Computed values

[Tersoff (force field)] Ge₂Si (I4₁/amd), +2% isotropic strain within the (110) plane: volume = 22 Å3/atom
[SevenNet-l3i5 (machine-learned potential)] CaMn₂P₂ (P3̄m1), +1.5% [0001] uniaxial strain: volume = 17 Å3/atom
[rVV10] ordered Bi₂Se₀.₅Te₂.₅ (R3̄m): volume = 35 Å3/atom
[GGA-PBEsol] HfNb2CN2 (Immm): volume = 11 Å3/atom
[GGA-PBEsol] Pt₂YZn (I4/mmm): volume = 17 Å3/atom
[DFT-LDA] CdMgSe₅Zn₃ (R3m): volume = 24 Å3/atom
[r²SCAN] BaPb2F6 (Immm), at 10 GPa: volume = 16 Å3/atom
[GGA-PBEsol] anti-ThCr2Si2-type BiGd₂O₂: volume = 20 Å3/atom